First-principles data

Crystal; Space group; System; Method; Remark; Result
gallium(III) phosphide; F-43m, #216; As_P at the ISF on the (111) plane, charge q = 0, vs. the same site in the bulk crystal; HSE06 on r2SCAN geometries (VASP); not checked against measurements; "site energy (0.4 Å from the fault's middle towards the anion face, in hexagonal stacking) -0.009 eV; site energy (2.8 Å from the fault's middle towards the cation face, in hexagonal stacking) -0.008 eV"
GaAs; F-43m; Mg on Ga's site at the intrinsic stacking fault on (111), charge -1, relative to its site in the bulk on the polar fault's lower-energy side; r2SCAN (VASP); "not checked against measurements; uncertain by about 0.005 eV from the potential step across the fault"; "site energy (0.4 Å from the fault's middle towards the cation face, in hexagonal stacking) -0.042 eV; site energy (2.9 Å from the fault's middle towards the anion face, in hexagonal stacking) -0.027 eV; site energy (3.7 Å from the fault's middle towards the cation face, in cubic stacking) -0.013 eV; site energy (10.2 Å from the fault's middle towards the cation face, in cubic stacking) 0.001 eV"
indium(III) antimonide; F-43m, #216; Ga_In at the ISF on the (111) plane, charge q = 0, vs. the same site in the bulk crystal; r2SCAN (VASP); not checked against measurements; "site energy (0.5 Å from the fault's middle towards the cation face, in hexagonal stacking) 0.022 eV; site energy (3.3 Å from the fault's middle towards the anion face, in hexagonal stacking) 0.021 eV; site energy (4.3 Å from the fault's middle towards the cation face, in cubic stacking) 0.006 eV; site energy (7.1 Å from the fault's middle towards the anion face, in cubic stacking) 0.004 eV"
silicon carbide; P6_3mc, #186; N_C at a triple Shockley stacking fault (3SSF) of type (5,3) on (0001), 4H, Zhdanov symbol read toward the Si-face, q = +1, referenced to its hexagonal site in bulk on the low-energy side of the polar stacking fault; r2SCAN (VASP); "not checked against measurements; uncertain by about 0.01 eV from the potential step across the fault"; "site energy (0.9 Å from the fault's middle towards the cation face, in cubic stacking) 0.238 eV; site energy (1.6 Å from the fault's middle towards the anion face, in cubic stacking) 0.154 eV; site energy (3.5 Å from the fault's middle towards the cation face, in hexagonal stacking) 0.189 eV; site energy (4.1 Å from the fault's middle towards the anion face, in cubic stacking) 0.091 eV; site energy (13.5 Å from the fault's middle towards the cation face, in cubic stacking) 0.307 eV"
germanium; Fd-3m, #227; Sb_Ge at the (111) extrinsic stacking fault, charge q = +1, vs. the same site in the bulk crystal; HSE06 on r2SCAN geometries (VASP); not checked against measurements; "site energy (1.2 Å from the fault's middle, in cubic stacking) -0.023 eV; site energy (2.0 Å from the fault's middle, in hexagonal stacking) -0.048 eV"
Ni; Fm-3m; solute Ag on the (111) surface, unreconstructed, with the A step (close-packed, with a square microfacet), on the vicinal (557) surface with terraces 12.0 Å wide, one Ag per 7.3 Å of step, relative to Ag in place of a top-layer Ni atom in the terrace's middle; RPBE on rescaled PBEsol geometries; not checked against measurements; "site energy (in place of a step-edge Ni atom) -0.37 eV; site energy (in place of a top-layer Ni atom at the step's foot) 0.25 eV; site energy (attached to the step as an adatom, with the extra Ni atom at the bulk's energy) -0.43 eV; site energy (as an adatom on the terrace, with the extra Ni atom at the bulk's energy) 0.00 eV"
AlSb; F-43m; Se on Sb's site at the intrinsic stacking fault on (111), charge +1, relative to its site in the bulk on the polar fault's lower-energy side; PBEsol on rescaled r2SCAN geometries (VASP); "not checked against measurements; uncertain by about 0.005 eV from the potential step across the fault"; "site energy (0.5 Å from the fault's middle towards the anion face, in hexagonal stacking) 0.003 eV; site energy (3.1 Å from the fault's middle towards the cation face, in hexagonal stacking) 0.000 eV"
silicon; Fd-3m, #227; interstitial Fe at the (111) extrinsic stacking fault, 0 charge state, referenced to its preferred site in the bulk; HSE06 on r2SCAN geometries (VASP); not checked against measurements; "site energy (0.4 Å from the fault's middle, beside 4 Si) 0.031 eV; site energy (3.1 Å from the fault's middle, beside 2 Si) 0.110 eV"
aluminum; Fm-3m, #225; Sb_Al at the ISF on the (111) plane, bulk site taken as the zero of energy; PBEsol on rescaled r2SCAN geometries (VASP); not checked against measurements; "site energy (1.2 Å from the fault's middle, in hexagonal stacking) -0.120 eV; site energy (3.5 Å from the fault's middle, in cubic stacking) -0.020 eV"
scandium trialuminide; Pm-3m, #221; substitutional W on the Al sublattice at an anti-phase boundary on (111), displacement vector 1/2[1-10], relative to its bulk site; RPBE on rescaled r2SCAN geometries (VASP); not checked against measurements; "site energy (1.1 Å from the fault's middle, beside 8 Al and 4 Sc) -0.016 eV; site energy (1.1 Å from the fault's middle, beside 9 Al and 3 Sc) -0.830 eV"
InAs; F-43m; Ga on In's site at the intrinsic stacking fault on (111), charge 0, relative to its site in the bulk; HSE06 on r2SCAN geometries (VASP); not checked against measurements; "site energy (0.4 Å from the fault's middle towards the cation face, in hexagonal stacking) 0.017 eV; site energy (3.1 Å from the fault's middle towards the anion face, in hexagonal stacking) 0.016 eV; site energy (4.0 Å from the fault's middle towards the cation face, in cubic stacking) 0.002 eV"
copper; Fm-3m, #225; solute element In at the (111)-oriented free surface, unreconstructed vicinal (557) surface, A-type steps, terrace width 12.4 Å, one In per 7.6 Å of step length, relative to In substituting for a surface Cu atom at the terrace center; r2SCAN+rVV10 on rescaled PBEsol geometries; "not checked against measurements; sensitive to the k-mesh"; "site energy (in place of a step-edge Cu atom) -0.13 eV; site energy (in place of a top-layer Cu atom at the step's foot) 0.31 eV; site energy (attached to the step as an adatom, with the extra Cu atom at the bulk's energy) 0.02 eV; site energy (as an adatom on the terrace, with the extra Cu atom at the bulk's energy) 0.59 eV"
ruthenium metal; Fm-3m, #225; Cu_Ru at the ISF on the (111) plane, bulk site taken as the zero of energy; r2SCAN (VASP); not checked against measurements; "site energy (1.1 Å from the fault's middle, in hexagonal stacking) 0.308 eV; site energy (3.2 Å from the fault's middle, in cubic stacking) 0.058 eV; site energy (5.4 Å from the fault's middle, in cubic stacking) -0.065 eV; site energy (9.8 Å from the fault's middle, in cubic stacking) -0.017 eV"
CdSe; P63mc; Be on Cd's site at the I2 stacking fault on (0001), charge 0, relative to its site in the bulk; PBEsol on rescaled r2SCAN geometries (VASP); not checked against measurements; "site energy (0.4 Å from the fault's middle towards the cation face, in cubic stacking) -0.009 eV; site energy (3.1 Å from the fault's middle towards the anion face, in cubic stacking) -0.019 eV"
boron arsenide; F-43m, #216; bismuth on an arsenic site at a coherent twin boundary (CTB) on (111), rotation twin, q = 0, ΔE = E(defect at twin) − E(defect in bulk); PBEsol on rescaled r2SCAN geometries (VASP); not checked against measurements; "site energy (1.1 Å from the fault's middle towards the cation face, in hexagonal stacking) -0.095 eV; site energy (1.7 Å from the fault's middle towards the anion face, in cubic stacking) -0.022 eV"
indium(III) phosphide; F-43m, #216; Fe_In at the ISF on the (111) plane, charge q = 0, vs. the same site in the bulk crystal; r2SCAN (VASP); not checked against measurements; "site energy (0.4 Å from the fault's middle towards the cation face, in hexagonal stacking) 0.003 eV; site energy (3.0 Å from the fault's middle towards the anion face, in hexagonal stacking) -0.003 eV; site energy (3.9 Å from the fault's middle towards the cation face, in cubic stacking) 0.007 eV; site energy (10.7 Å from the fault's middle towards the cation face, in cubic stacking) 0.001 eV"
elemental silver; Fm-3m, #225; C interstitial at the (111) intrinsic stacking fault, vs. its ground-state site in the bulk crystal; RPBE on rescaled r2SCAN geometries (VASP); not checked against measurements; site energy (0.0 Å from the fault's middle, beside 6 Ag) -0.139 eV
gallium antimonide; F-43m, #216; substitutional Sb on the Ga sublattice at an anti-phase boundary on (110), charge q = 0, vs. the same site in the bulk crystal; PBEsol on rescaled r2SCAN geometries (VASP); "not checked against measurements; the reference site may not be converged"; "site energy (1.0 Å from the fault's middle, beside 1 Ga and 3 Sb) -0.157 eV; site energy (3.3 Å from the fault's middle, beside 4 Sb) -0.072 eV"